Simulation summary

formula, case, method, remark, result
hcp-Ru STGB (11-22)[1-100] with B solute, solute concentration at the boundary of 1 atom/0.95 nm², r²SCAN, this method missed its lab check, segregation energy from an interstitial site in bulk Ru (negative if bound) (most stable site) -1.52 eV
B at the coincidence-site interface formed by Ru(0001) and WC-structure TaN(0001) with Ta termination, "substituting for Ru 1.2 Å from the interface plane, one solute atom per 1.01 nm², matched at 16:13 surface cells, rotated by 13.9°, TaN strained by 2.2% and 2.2%", r²SCAN, "not checked against measurements; an idealized interface, with no sites tried inside the TaN", segregation energy from an interstitial site in bulk Ru (negative if bound) -0.77 eV